First-principles data

| Crystal | Symmetry | Functional | Result |
|---|---|---|---|
| potassium metagallate | Pbca | hybrid DFT (HSE06) | calculated energy gap 4.94 eV |
| HgBeTe2 | P4_2/m | G0W0 from r2SCAN (with r2SCAN's spin-orbit coupling added) | calculated direct QP gap (G₀W₀+SOC) 2.37 eV; calculated G0W0+SOC direct–fundamental gap difference 0.00 eV |